{"formula": "monoclinic CoBr2·6H2O", "sg": "#12", "xc": "r2SCAN+U+rVV10", "average Bader volume per Co atom [Å³]": 9.9, "average Bader volume per O atom [Å³]": 17.3, "average Bader volume per H atom [Å³]": 2.0, "average Bader volume per Br atom [Å³]": 35.9}
{"formula": "BiAuBr6", "sg": "P-1", "xc": "r2SCAN+rVV10", "average Bader volume per Bi atom [Å³]": 21.3, "average Bader volume per Au atom [Å³]": 23.0, "average Bader volume per Br atom [Å³]": 33.9}
{"formula": "monoclinic Ba3CuSb2O9", "sg": "#9", "xc": "r2SCAN+U", "average Bader volume per Ba atom [Å³]": 22.0, "average Bader volume per Cu atom [Å³]": 8.9, "average Bader volume per Sb atom [Å³]": 8.9, "average Bader volume per O atom [Å³]": 13.1}
{"formula": "orthorhombic BaLuCuSe2S", "sg": "#63", "xc": "DFT (r2SCAN)", "average Bader volume per Ba atom [Å³]": 26.1, "average Bader volume per Lu atom [Å³]": 14.0, "average Bader volume per Cu atom [Å³]": 13.8, "average Bader volume per Se atom [Å³]": 32.2, "average Bader volume per S atom [Å³]": 25.7}
{"formula": "orthorhombic LaPtIn2", "sg": "#63", "xc": "DFT (r2SCAN)", "average Bader volume per La atom [Å³]": 23.6, "average Bader volume per Pt atom [Å³]": 27.3, "average Bader volume per In atom [Å³]": 24.4}
{"formula": "tetragonal RbIF8", "sg": "#129", "xc": "DFT (r2SCAN)", "average Bader volume per Rb atom [Å³]": 25.3, "average Bader volume per I atom [Å³]": 7.5, "average Bader volume per F atom [Å³]": 13.8}
{"formula": "tetragonal HfTe", "sg": "#129", "xc": "r2SCAN+rVV10", "average Bader volume per Hf atom [Å³]": 17.3, "average Bader volume per Te atom [Å³]": 32.2}
{"formula": "hexagonal LaPdPt4", "sg": "#187", "xc": "DFT (r2SCAN)", "average Bader volume per La atom [Å³]": 20.1, "average Bader volume per Pd atom [Å³]": 15.8, "average Bader volume per Pt atom [Å³]": 18.9}
{"formula": "cubic NiRhCuSb", "sg": "#216", "xc": "DFT (r2SCAN)", "average Bader volume per Ni atom [Å³]": 11.8, "average Bader volume per Rh atom [Å³]": 16.1, "average Bader volume per Cu atom [Å³]": 11.2, "average Bader volume per Sb atom [Å³]": 16.8}
{"formula": "monoclinic Yb2PdWO6", "sg": "#12", "xc": "r2SCAN+U", "average Bader volume per Yb atom [Å³]": 13.6, "average Bader volume per Pd atom [Å³]": 18.4, "average Bader volume per W atom [Å³]": 8.5, "average Bader volume per O atom [Å³]": 12.7}
{"formula": "tetragonal Mo8Mn", "sg": "#139", "xc": "DFT (r2SCAN)", "average Bader volume per Mo atom [Å³]": 15.8, "average Bader volume per Mn atom [Å³]": 12.4}
{"formula": "monoclinic LiTlSnSe2", "sg": "#12", "xc": "r2SCAN+rVV10", "average Bader volume per Li atom [Å³]": 3.7, "average Bader volume per Tl atom [Å³]": 30.8, "average Bader volume per Sn atom [Å³]": 28.6, "average Bader volume per Se atom [Å³]": 35.8}
{"formula": "monoclinic La3Fe4Al2", "sg": "#12", "xc": "DFT (r2SCAN)", "average Bader volume per La atom [Å³]": 25.1, "average Bader volume per Fe atom [Å³]": 21.7, "average Bader volume per Al atom [Å³]": 16.9}
{"formula": "TlIn2PaSe4", "sg": "P2/m", "xc": "r2SCAN+rVV10", "average Bader volume per Tl atom [Å³]": 29.9, "average Bader volume per In atom [Å³]": 26.0, "average Bader volume per Pa atom [Å³]": 21.4, "average Bader volume per Se atom [Å³]": 31.8}
{"formula": "CdAl2Te3Se", "sg": "P1", "xc": "r2SCAN+rVV10", "average Bader volume per Cd atom [Å³]": 23.3, "average Bader volume per Al atom [Å³]": 7.9, "average Bader volume per Te atom [Å³]": 45.5, "average Bader volume per Se atom [Å³]": 38.4}
{"formula": "tetragonal SrPbSe2", "sg": "#123", "xc": "r2SCAN+rVV10", "average Bader volume per Sr atom [Å³]": 19.3, "average Bader volume per Pb atom [Å³]": 26.2, "average Bader volume per Se atom [Å³]": 36.6}
{"formula": "orthorhombic RbCuCdF6", "sg": "#74", "xc": "DFT (r2SCAN)", "average Bader volume per Rb atom [Å³]": 26.8, "average Bader volume per Cu atom [Å³]": 6.9, "average Bader volume per Cd atom [Å³]": 14.4, "average Bader volume per F atom [Å³]": 14.5}
{"formula": "tetragonal Sr2TiPt4Ge3", "sg": "#115", "xc": "DFT (r2SCAN)", "average Bader volume per Sr atom [Å³]": 17.5, "average Bader volume per Ti atom [Å³]": 11.6, "average Bader volume per Pt atom [Å³]": 25.1, "average Bader volume per Ge atom [Å³]": 16.8}
{"formula": "NiZr6N4", "sg": "Cmcm", "xc": "DFT (r2SCAN)", "average Bader volume per Ni atom [Å³]": 22.1, "average Bader volume per Zr atom [Å³]": 13.4, "average Bader volume per N atom [Å³]": 12.7}
{"formula": "tetragonal Sc2IrSn", "sg": "#123", "xc": "DFT (r2SCAN)", "average Bader volume per Sc atom [Å³]": 11.3, "average Bader volume per Ir atom [Å³]": 25.9, "average Bader volume per Sn atom [Å³]": 30.3}
{"formula": "orthorhombic Rb2Cu2ZrTe4", "sg": "#21", "xc": "r2SCAN+rVV10", "average Bader volume per Rb atom [Å³]": 28.7, "average Bader volume per Cu atom [Å³]": 17.2, "average Bader volume per Zr atom [Å³]": 16.4, "average Bader volume per Te atom [Å³]": 43.2}
{"formula": "Th3P4-type Nd3Se4", "xc": "r2SCAN+rVV10", "average Bader volume per Nd atom [Å³]": 19.7, "average Bader volume per Se atom [Å³]": 29.2}
{"formula": "rhombohedral Zr3MnFe8", "sg": "#160", "xc": "DFT (r2SCAN)", "average Bader volume per Zr atom [Å³]": 14.2, "average Bader volume per Mn atom [Å³]": 14.1, "average Bader volume per Fe atom [Å³]": 14.5}
{"formula": "orthorhombic CaLaAl3O7", "sg": "#35", "xc": "DFT (r2SCAN)", "average Bader volume per Ca atom [Å³]": 12.5, "average Bader volume per La atom [Å³]": 18.6, "average Bader volume per Al atom [Å³]": 3.5, "average Bader volume per O atom [Å³]": 16.4}
{"formula": "orthorhombic La3Ir2Cu2Ge4", "sg": "#71", "xc": "DFT (r2SCAN)", "average Bader volume per La atom [Å³]": 21.9, "average Bader volume per Ir atom [Å³]": 20.6, "average Bader volume per Cu atom [Å³]": 18.3, "average Bader volume per Ge atom [Å³]": 19.9}
{"formula": "monoclinic Mg3InGa", "sg": "#11", "xc": "DFT (r2SCAN)", "average Bader volume per Mg atom [Å³]": 8.8, "average Bader volume per In atom [Å³]": 42.7, "average Bader volume per Ga atom [Å³]": 36.5}
{"formula": "monoclinic Ca2CuAg", "sg": "#11", "xc": "DFT (r2SCAN)", "average Bader volume per Ca atom [Å³]": 16.3, "average Bader volume per Cu atom [Å³]": 31.8, "average Bader volume per Ag atom [Å³]": 36.7}
{"formula": "Nb3Cu2N", "sg": "P4132", "xc": "DFT (r2SCAN)", "average Bader volume per Nb atom [Å³]": 14.2, "average Bader volume per Cu atom [Å³]": 14.6, "average Bader volume per N atom [Å³]": 9.7}
{"formula": "orthorhombic Sc2MgPt2", "sg": "#71", "xc": "DFT (r2SCAN)", "average Bader volume per Sc atom [Å³]": 11.6, "average Bader volume per Mg atom [Å³]": 6.4, "average Bader volume per Pt atom [Å³]": 32.3}
{"formula": "orthorhombic Sc6NiCu5", "sg": "#65", "xc": "DFT (r2SCAN)", "average Bader volume per Sc atom [Å³]": 11.5, "average Bader volume per Ni atom [Å³]": 22.4, "average Bader volume per Cu atom [Å³]": 21.9}
{"formula": "hexagonal ZrNi6Si4", "sg": "#187", "xc": "DFT (r2SCAN)", "average Bader volume per Zr atom [Å³]": 13.4, "average Bader volume per Ni atom [Å³]": 11.9, "average Bader volume per Si atom [Å³]": 11.8}
{"formula": "Ba", "sg": "Fm-3m", "xc": "DFT (r2SCAN)", "average Bader volume per Ba atom [Å³]": 67.1}